Within HSE06 ΔSCF on r2SCAN+rVV10 geometries, a surface Zr atom (bonded to 6 O, and to O of the adsorbate; 1.1 Å below the adsorbate-free surface's top heavy atom) beside the adsorbed product of the step O-Hf(NEtMe)3* + H2O → O-Hf(NEtMe)2(OH)* + HNEtMe (earlier: Hf(NEtMe)4 binds at O-H and loses NEtMe as HNEtMe) on hydroxylated monoclinic ZrO2(001), with 7.5 bridging OH per nm² (coverage 0.93 per nm²) (remark: its lab check passed, but had no case like this; its calibration, in a metal, may not carry over; the product may have lower forms; less sure for a transition metal in a compound) is found to have a core-level Zr 3d5/2 binding energy (from the vacuum level of the adsorbate-free surface, calibrated to one measured line) of 186.59 eV.